Calculated properties

1T-SnSe2, biaxially strained by +1.5% in the (0001) plane
functional: PBE+D3(BJ)
remark: without LO-TO splitting
maximum zone-center phonon frequency (no LO-TO splitting): 231 cm-1

hexagonal InCu2 (space group P63/mmc, no. 194), lattice parameters set to Au2In values
functional: PBE
mean nearest-neighbour (NN) spacing: 2.832 Å
average Cu-site bond length (first coordination sphere): 3.068 Å

monoclinic In3Y2BN6 (space group Cm, no. 8)
functional: PBEsol
remark: doubtful
harmonic average of the effective mass of holes over crystal directions: 1.319 m₀

WSeTe, sheet
functional: r2SCAN
calculated lowest direct band-gap energy E_dir: 1.434 eV

orthorhombic VGeSi (space group F222, no. 22)
functional: PBE
DOS near E_F (about ±0.2 eV): 0.620 states/eV per atom

trigonal CuLuPI (space group P3m1, no. 156)
functional: PBEsol
calculated lowest direct band-gap energy E_dir: 1.555 eV

cubic VSe (space group Fm-3m, no. 225), initially in the B1 phase
functional: PW91
remark: not the ground state
DOS near E_F (about ±0.2 eV): 1.530 states/eV per atom
⟨v_F⟩: 1.969 10⁵ m/s
spin polarization around the Fermi energy: 81.15 %
maximum site-projected spin moment: 2.386 μ_B

rhombohedral ScCl3 (space group R-3, no. 148), lattice parameters set to FeCl3 values
functional: r2SCAN
calculated band-gap energy: 3.7 eV